Computed values

- Ni$_9$Mn$_2$Nb (space group P4/mmm): r²SCAN ρ 8.78 g/cm³, ΔE vs. competing phases 15 meV/atom, cohesive energy per atom 4.78 eV atom⁻¹, electronic DOS g(E$_F$) 0.52 per eV per atom
- BaGeS3 (space group P21/c): r2SCAN+rVV10 ρ 3.84 g/cm³, ΔE vs. competing phases -5 meV/atom, cohesive energy per atom 4.45 eV atom⁻¹ [measured: BaGeS3 (orthorhombic): density = 3.8 g/cm³]
- zinc-blende InAs (space group F-43m): r2SCAN+rVV10 ρ 5.60 g/cm³, ΔE vs. competing phases -274 meV/atom, cohesive energy per atom 3.21 eV atom⁻¹ [measured: density = 5.67 g/cm³ (cubic, 298 K), cohesive energy = 3.1 eV per atom (298 K)]
- Nb$_2$Ti$_5$ (space group C2/c): r²SCAN ρ 5.74 g/cm³, ΔE vs. competing phases 76 meV/atom, cohesive energy per atom 5.09 eV atom⁻¹, electronic DOS g(E$_F$) 0.96 per eV per atom
- AsSe$_2$ (space group C2): r2SCAN+D4 ρ 4.78 g/cm³, ΔE vs. competing phases 15 meV/atom
- Sn$_2$Ba$_3$P$_4$ (space group P2$_1$/c): r2SCAN+rVV10 ρ 4.63 g/cm³, ΔE vs. competing phases -35 meV/atom, cohesive energy per atom 4.05 eV atom⁻¹
- Ba4Cu2Sc2O9 (space group Fmmm): r²SCAN ρ 5.56 g/cm³, ΔE vs. competing phases 8 meV/atom, cohesive energy per atom 5.62 eV atom⁻¹
- rock-salt TiN (space group Fm-3m): r²SCAN ρ 5.42 g/cm³, ΔE vs. competing phases -67 meV/atom, cohesive energy per atom 6.68 eV atom⁻¹, electronic DOS g(E$_F$) 0.41 per eV per atom [measured: density = 5.4 g/cm³ (cubic, 293 K), cohesive energy = 6.7 eV per atom (rock-salt)]
- YCu2Ge2 (space group I4/mmm): r²SCAN ρ 7.19 g/cm³, ΔE vs. competing phases -46 meV/atom, cohesive energy per atom 4.49 eV atom⁻¹, electronic DOS g(E$_F$) 0.22 per eV per atom
- Ga$_4$Ti$_2$Sc (space group I4/mmm): r²SCAN ρ 5.92 g/cm³, ΔE vs. competing phases -7 meV/atom, cohesive energy per atom 4.11 eV atom⁻¹, electronic DOS g(E$_F$) 0.49 per eV per atom
- GaV$_3$C (space group Pnma): r²SCAN ρ 6.36 g/cm³, ΔE vs. competing phases 96 meV/atom, cohesive energy per atom 5.30 eV atom⁻¹, electronic DOS g(E$_F$) 0.33 per eV per atom
- MnNi$_2$Te$_3$ (space group P6$_3$/mmc): r²SCAN ρ 7.43 g/cm³, ΔE vs. competing phases 82 meV/atom, cohesive energy per atom 3.48 eV atom⁻¹, electronic DOS g(E$_F$) 0.40 per eV per atom
- AlGaCu$_2$S$_4$ (space group I$\bar{4}$): r²SCAN ρ 3.96 g/cm³, ΔE vs. competing phases 1 meV/atom, cohesive energy per atom 4.09 eV atom⁻¹
- GaSc$_5$Te$_4$ (space group I4/m): r2SCAN+rVV10 ρ 5.46 g/cm³, ΔE vs. competing phases 34 meV/atom, cohesive energy per atom 4.62 eV atom⁻¹, electronic DOS g(E$_F$) 0.44 per eV per atom
- AlSiCN (space group P3m1): r²SCAN ρ 3.24 g/cm³, ΔE vs. competing phases 38 meV/atom, cohesive energy per atom 6.09 eV atom⁻¹
- Ga$_2$CuAgSe$_4$ (space group I$\bar{4}$): r²SCAN ρ 5.58 g/cm³, ΔE vs. competing phases 11 meV/atom, cohesive energy per atom 3.37 eV atom⁻¹
- Pb2(SO4)F2 (space group C2/c): r2SCAN+rVV10 ρ 7.11 g/cm³, ΔE vs. competing phases -2 meV/atom, cohesive energy per atom 4.45 eV atom⁻¹ [measured: density = 6.96 g/cm³ (grandreefite, single crystal, calculated from X-ray cell)]
- TiHfBa$_2$O$_6$ (space group P4mm): r²SCAN ρ 7.19 g/cm³, ΔE vs. competing phases 2 meV/atom, cohesive energy per atom 6.75 eV atom⁻¹
- CdSb-type ZnAs: r²SCAN ρ 6.00 g/cm³, ΔE vs. competing phases 23 meV/atom, cohesive energy per atom 2.37 eV atom⁻¹
- NaBiF4 (space group P4/mmm): r²SCAN ρ 6.01 g/cm³, ΔE vs. competing phases 15 meV/atom, cohesive energy per atom 3.89 eV atom⁻¹
- AlCo$_6$Si (space group P4/mmm): r²SCAN ρ 7.74 g/cm³, ΔE vs. competing phases 17 meV/atom, cohesive energy per atom 4.80 eV atom⁻¹, electronic DOS g(E$_F$) 0.40 per eV per atom
- Cr4Al (space group I4/m), no spin: r²SCAN ρ 6.60 g/cm³, cohesive energy per atom 3.38 eV atom⁻¹, electronic DOS g(E$_F$) 0.61 per eV per atom
- AlLa$_2$Ge$_6$ (space group P$\bar{3}$m1), non-spin-polarized: r²SCAN ρ 6.41 g/cm³, cohesive energy per atom 4.24 eV atom⁻¹, electronic DOS g(E$_F$) 0.468 per eV per atom
- Zr3TaC4 (space group Pm-3m): r²SCAN ρ 8.35 g/cm³, ΔE vs. competing phases 26 meV/atom, cohesive energy per atom 7.87 eV atom⁻¹, electronic DOS g(E$_F$) 0.20 per eV per atom
- Ga$_4$InAs$_4$P (space group R3m): r2SCAN+rVV10 ρ 5.21 g/cm³, ΔE vs. competing phases 20 meV/atom, cohesive energy per atom 3.48 eV atom⁻¹
- Zn$_2$CaP$_2$ (space group P$\bar{3}$m1): r²SCAN ρ 4.07 g/cm³, ΔE vs. competing phases -104 meV/atom, cohesive energy per atom 3.21 eV atom⁻¹
- TaTiC$_2$ (space group P4/mmm): r²SCAN ρ 9.85 g/cm³, ΔE vs. competing phases -1 meV/atom, cohesive energy per atom 7.87 eV atom⁻¹, electronic DOS g(E$_F$) 0.29 per eV per atom
- LiSr4 (space group I4/mmm): r²SCAN ρ 2.39 g/cm³, cohesive energy per atom 1.74 eV atom⁻¹
- WTi$_2$Si$_6$ (space group C222): r²SCAN ρ 6.04 g/cm³, ΔE vs. competing phases 4 meV/atom, cohesive energy per atom 5.50 eV atom⁻¹, electronic DOS g(E$_F$) 0.25 per eV per atom
- TcCoGa (space group I4mm): r²SCAN ρ 9.87 g/cm³, ΔE vs. competing phases 132 meV/atom, cohesive energy per atom 4.66 eV atom⁻¹, electronic DOS g(E$_F$) 0.54 per eV per atom
- Al$_2$Tl$_2$Y$_5$ (space group Cmce): r²SCAN ρ 6.06 g/cm³, ΔE vs. competing phases 55 meV/atom, cohesive energy per atom 3.99 eV atom⁻¹, electronic DOS g(E$_F$) 0.76 per eV per atom
- CaNiN (space group P42/mmc): r²SCAN ρ 4.28 g/cm³, cohesive energy per atom 4.60 eV atom⁻¹